- Si–Si bond breaking between SiH$_2$ and SiH$_2$ in the SiH$_2$(SiH$_2$)$_5$ ring by F⁻ in aqueous medium, a molecular model of amorphous silicon, 1 M etchant, 3 more waters treated explicitly, associative channel: PBE0-D3(BJ)/SMD//B3LYP-D4 (remark: this method missed its lab check; no saddle was found, so a constrained structure stands in for it) Gibbs energy of the second transition state relative to the separated reactants (Si-Si breaks, 25 °C) 101.2 kJ/mol, Gibbs energy of the third transition state relative to the separated reactants (Si-O forms, 25 °C) 97.6 kJ/mol
- OH⁻-mediated Si–Ge bond scission in the SiGe model cluster SiH(GeH$_3$)(SiH$_3$)-GeH$_3$ in water, 1 M etchant, 3 more waters treated explicitly, associative channel: PBE0-D3(BJ)/SMD//B3LYP-D4 (remark: this method missed its lab check; no saddle was found, so a constrained structure stands in for it) Gibbs energy of the second transition state relative to the separated reactants (Si-Ge breaks, 25 °C) 32.9 kJ/mol
- the aqueous cleavage of the Si-Ge bond of SiH3-GeH3 (a cluster model of SiGe) by HF2⁻ with NH4⁺, 3 further explicit waters, etchant at 1 mol/L, its parts already together, associative path: LC-ωPBE-D3(BJ)/SMD//B3LYP-D4 (remark: this method missed its lab check; no saddle was found, so a constrained structure stands in for it) Gibbs energy of the second transition state relative to the separated reactants (Si-Ge breaks, 25 °C) 102.7 kJ/mol
- acid hydrolysis of the Si–C bond in the low-k organosilicate cluster model Si(OH)$_3$-CH$_3$ by aqueous H$_3$O⁺, 2 additional explicit water molecules, 1 M etchant, dissociative pathway: PBE0-D3(BJ)/SMD//B3LYP-D4 (remark: this method missed its lab check; in ωB97M-V/SMD it lies below a neighboring minimum, so is no barrier from that side; probably too high, as the hydronium must stay beside the bond) Gibbs energy of the second transition state relative to the separated reactants (H transfer, 25 °C) 129.6 kJ/mol
- aqueous-phase scission of the aluminum–phosphorus bond in AlCl2(H2O)-PH2 (a molecular model for AlP) by H3PO4, 3 added explicit waters, c(etchant) = 1 mol/L, via initial addition of the new group to the metal: ωB97M-V/C-PCM//B3LYP-D4 (remark: this method missed its lab check; the vibrations don't confirm a saddle; includes the metal's uptake of water; the metal may hold too few waters) Gibbs energy of the second transition state relative to the separated reactants (Al-O forms, 25 °C) -41.3 kJ/mol
- Si–H bond cleavage by water, assisted by aqueous H$_3$PO$_4$, in Si(SiH$_3$)$_2$(OH)-H (a cluster model of Si), 1 M etchant, 3 more waters treated explicitly, associative channel: LC-ωPBE-D3(BJ)/SMD//B3LYP-D4 (remark: this method missed its lab check; in ωB97M-V/SMD it lies below a neighboring minimum, so is no barrier from that side) Gibbs energy of the second transition state relative to the separated reactants (H transfer, 25 °C) 104.9 kJ/mol
- the aqueous cleavage of the Ge-H bond of GeH2(SiH3)-H (a cluster model of SiGe) by OH⁻ with N(CH3)4⁺, 3 further explicit waters, etchant at 1 mol/L, its parts already together, direct path with no adduct: r2SCAN-D4/SMD//B3LYP-D4 (remark: this method missed its lab check; in ωB97M-V/SMD it lies below a neighboring minimum, so is no barrier from that side) Gibbs energy of the second transition state relative to the separated reactants (H transfer, 25 °C) 93.1 kJ/mol
- aqueous cleavage of the Si-O bond of Si-OH at a bridgehead of the cage Si(OSiH2O)3SiH (a cluster model of SiO2) by H3PO4, 1 M etchant, 3 more waters treated explicitly, associative channel: r2SCAN-D4/SMD//B3LYP-D4 (remark: this method missed its lab check; in ωB97M-V/SMD it lies below a neighboring minimum, so is no barrier from that side) Gibbs energy of the second transition state relative to the separated reactants (H transfer, 25 °C) 51.6 kJ/mol
- aqueous cleavage of the Hf-N bond of Hf(NH2)3-NHHf(NH2)3 (a cluster model of a nitrogen-rich nitride of Hf) by HF2⁻, with 3 extra explicit water molecules and 1 M etchant, route where the new group first attaches to the metal: LC-ωPBE-D3(BJ)/SMD//B3LYP-D4 (remark: this method missed its lab check; includes the metal's uptake of water; the metal may hold too few waters; forms with a further bridge, which can be much lower, were left out) Gibbs energy of the second transition state relative to the separated reactants (H transfer, 25 °C) -400.8 kJ/mol, Gibbs energy of the third transition state relative to the separated reactants (Hf-F forms, 25 °C) -376.1 kJ/mol
- aqueous-phase Si–O bond breaking by H$_3$PO$_4$ in the Si(OH)$_3$-OC(O)CH$_3$ cluster modelling deposited SiO$_2$, 1 M etchant, 3 more waters treated explicitly, associative channel: PBE0-D3(BJ)/SMD//B3LYP-D4 (remark: this method missed its lab check; in ωB97M-V/SMD it lies below a neighboring minimum, so is no barrier from that side) Gibbs energy of the second transition state relative to the separated reactants (Si-O breaks and 2 H transfers, 25 °C) 14.0 kJ/mol
- silicon nitride wet-etch step in which aqueous HF with HCl breaks the Si-N bond of the model cluster Si(OH)F$_2$-NHSiH$_3$, 3 more waters included explicitly, 1 mol dm⁻³ etchant with its components already associated, proceeds associatively: ωB97M-V/C-PCM//B3LYP-D4 (remark: this method missed its lab check; no saddle was found, so a constrained structure stands in for it) Gibbs energy of the second transition state relative to the separated reactants (Si-N breaks, 25 °C) -8.6 kJ/mol
- wet-etch step in which aqueous F⁻ breaks the Si-Ge bond of the SiGe cluster model SiH$_2$(GeH$_3$)-GeH$_3$, 1 M etchant, 2 more waters treated explicitly, associative channel: PBE0-D3(BJ)/SMD//B3LYP-D4 (remark: this method missed its lab check; no saddle was found, so a constrained structure stands in for it; in ωB97M-V/SMD it lies below a neighboring minimum, so is no barrier from that side) Gibbs energy of the second transition state relative to the separated reactants (Si-Ge breaks, 25 °C) 63.6 kJ/mol